{"formula": "NbXeF7", "sg": "P-1", "xc": "r2SCAN+rVV10", "formation energy [eV/atom]": -2.46}
{"formula": "Sc3Mg2B4F", "sg": "P3m1", "case": "no spin", "xc": "r2SCAN", "formation energy [eV/atom]": -1.07}
{"formula": "Hf3Ta2N6", "sg": "P-3m1", "xc": "r2SCAN", "formation energy [eV/atom]": -1.49}
{"formula": "AmSiO4", "sg": "I4_1/amd", "xc": "r2SCAN", "formation energy [eV/atom]": -2.97}
{"formula": "NdNb3O9", "sg": "Pna2_1", "xc": "r2SCAN", "formation energy [eV/atom]": -3.12}
{"formula": "Sr3LaO4", "sg": "P4/mmm", "xc": "r2SCAN+rVV10", "formation energy [eV/atom]": -3.03}
{"formula": "Zn8Ti12N9", "sg": "P-3", "xc": "r2SCAN", "formation energy [eV/atom]": -1.23}
{"formula": "Cu6PtO8", "sg": "P2/m", "xc": "HSE06", "formation energy [eV/atom]": -0.56}
{"formula": "SrLu2Hf4S12", "sg": "P-31m", "xc": "r2SCAN+rVV10", "formation energy [eV/atom]": -2.01}
{"formula": "Cs2InAlTe4", "sg": "C2", "xc": "r2SCAN+rVV10", "formation energy [eV/atom]": -0.94}
{"formula": "AlHfTe", "sg": "P4/nmm", "xc": "r2SCAN", "formation energy [eV/atom]": -0.54}
{"formula": "RaAg2SiS4", "sg": "I-42m", "xc": "HSE06", "formation energy [eV/atom]": -1.01}